Simulation summary

r²SCAN+rVV10 predicts that MgBeTe₂ (#160) has a volume of 27.7 Å³/atom.
r2SCAN predicts that Ba₂WS₅ (#63) has a volume of 27.5 Å³/atom.
r²SCAN+U gives Zn₂Ti₂O₅ (#8) a volume of 12.1 Å³/atom.
r2SCAN predicts that SrAgAuGe (#25) has a volume of 23.2 Å³/atom.
r2SCAN gives Mo2MnAl2B2 (Cmmm) a volume of 11.8 Å³/atom.
r2SCAN gives Cr₂Si (#59) (spin-restricted) a volume of 11.7 Å³/atom.
r²SCAN+U predicts that Ho2Cr2O7 (P1) has a volume of 11.4 Å³/atom.
r2SCAN predicts that CaSn₂Se₄F₂ (#41) has a volume of 22.8 Å³/atom.